Crystal & Symmetry & System & Functional & Remark & Result \\
\hline
W & #229 & freestanding [110]-oriented nanowire, 0.8 nm in diameter,, 14 atoms per repeat & PBEsol on rescaled r²SCAN geometries & functionals differ widely on its moments & density of states at the Fermi level 1.18 states/(eV atom) \\
dipolar dissociation (DD) channel e⁻ + MoCl$_{3}$Br$_{2}$ → Br⁻ + [MoCl$_{3}$Br]⁺ + e⁻ (gas phase) & - & - & CCSD(T)//ωB97X-D3(BJ) & not checked against measurements; some of this molecule's thresholds have a large triples correction & thermochemical onset at 0 K 6.68 eV \\
Ir$_{80}$P$_{20}$ (amorphous) & - & melt-quenched & PBEsol & a learned potential made the glass & gravimetric density 18.2 g/cm³ \\
Ru(C2H5)Cp(CO)2 adsorbed on Ru(0001) precovered with 10.1 O per nm² & - & 1.59 nm² cell & rev-vdW-DF2 & - & shortest Ru_ads–Ru_surf distance 2.80 angstrom; shortest adsorbate-to-substrate C–Ru bond distance 2.00 angstrom; r$_{max}$(Ru–C), adsorbate-internal bonds 2.33 angstrom; maximum C-C bond length within the adsorbate 1.51 angstrom; r$_{max}$(C–O), adsorbate-internal bonds 1.19 angstrom \\
porous organosilicate glass (SiCOH) with a CH3:Si ratio of 2:3 (Si$_{27}$C$_{18}$O$_{45}$H$_{54}$ model) & - & reaction Si-CH3 + HCl → Si-Cl + CH4 of one molecule with one Si-CH3 bond, at one 1.83 Å bond picked as typical, with the attacked Si bonded to 3 O and 1 C, and the leaving C to 3 H and 1 Si at angles of 110°, 111° and 111° to the bond & transition-state theory on r²SCAN+rVV10 & not checked against measurements; the glass is a bond-switching model; no tunnelling or back reaction & decadic logarithm of the kinetic prefactor in s⁻¹ with the zero-point vibrational term at 900 °C 11.8 \\
an adlayer of SiF on Rh(111) & - & 1.01 nm² cell & rev-vdW-DF2 & at best metastable in rev-vdW-DF2; lies above a mixture of thinner and denser layers in rev-vdW-DF2 & average formation energy per adsorbate at a coverage of 13.9 nm⁻², relative to gas-phase HF, SiH$_{4}$ and H$_{2}$ -2.10 eV \\
ClF$_{4}$ → ClF$_{3}$ + F (gas phase) & - & - & ωB97M-V//ωB97X-D3(BJ) & not checked against measurements & 0 K bond dissociation energy 0.52 eV \\
gaseous YCp2(NEt2) & - & - & PBE0-D3(BJ) & - & r$_{min}$(Y–C), centre to ligand 2.646 angstrom; longest center-to-ligand Y-C distance 2.676 angstrom; Y-N bond length (central atom to ligand) 2.178 angstrom; q(Y) of the central atom, IAO 1.26 e; QTAIM charge on the central Y 2.01 e \\